First-principles data

* ordered Al₀.₅In₀.₅Sc (Cmcm, no. 63), constrained to the MgSc₂In lattice: HSEsol computed band gap 0.00 eV
* CuOSc₂ (R3m, no. 160), biaxially strained by +1.5% in the (0001) plane: DFT (PBEsol) min. optical phonon freq. at Γ (imag. as negative) 140.4 1/cm
* Ge₄HfNi₂Ta (P4mm, no. 99): HSE06 hybrid DFT computed band gap 0.00 eV
* ordered In₀.₂₅Al₀.₇₅P₀.₅As₀.₅ (P4̄m2, no. 115), +1% uniaxial strain parallel to [110]: r2SCAN meta-GGA computed band gap 1.62 eV